First-principles data

[DFT (r2SCAN)] kravtsovite (PdAg2S), (0 0 1) facet, Ag2S termination above Pd: vacuum work function = 4.89 eV
[DFT (r2SCAN)] Er4Pt9Al24 (P-1), (1 0 0) facet, Al termination above ErPt3Al7: vacuum work function = 4.44 eV
[DFT (r2SCAN)] FeCo3Ga2 (P-3m1), (0001) surface, ending in Ga over Co and Ga: vacuum work function = 4.79 eV
[r²SCAN+rVV10] Er6MnBi2 (P-62m), (11-20) facet, Er termination above 2 Er: vacuum work function = 3.07 eV
[DFT (r2SCAN)] Fe7Al12 (P-1), (0 0 1) facet, Al termination above Al and Fe: vacuum work function = 4.52 eV
[DFT (r2SCAN)] Ta6VPt (Pm-3), (1 0 0) facet, Ta2Pt termination above Ta: vacuum work function = 4.62 eV
[DFT (r2SCAN)] BaAl2Si2 (Pnma), (1 0 1) facet, Al termination above Si, Si, Al and Si: vacuum work function = 4.26 eV
[DFT (r2SCAN)] Sr8Rh5 (Pm-3m), (1 1 0) facet, Sr4Rh2 termination above Sr4Rh3: vacuum work function = 2.79 eV
[DFT (r2SCAN)] GeSi7 (P-43m), (1 0 0) facet, 2 Si termination above 2 Si and 2 Si: vacuum work function = 5.09 eV
[DFT (r2SCAN)] YbCu4Cd (F-43m), (111) surface, ending in 3 Cu over Yb: vacuum work function = 4.62 eV
[DFT (r2SCAN)] WCo3 (Pmmn), (0 1 0) facet, 2 Co termination above WCo: vacuum work function = 4.45 eV
[DFT (r2SCAN)] Ca8Al3 (P-1), (001) surface, ending in 3 Ca over Al: vacuum work function = 2.68 eV